DFT results

1. a single Os adatom on Mo(110): r2SCAN+rVV10 distance to the nearest Mo atom (at the easiest hop's saddle) 2.32 Å, height above the clean surface's outermost atom (at the easiest hop's saddle) 1.79 Å, Bader charge (at the easiest hop's saddle) -0.74 e, magnitude of its Hirshfeld spin moment (at the easiest hop's saddle) 0.00 μB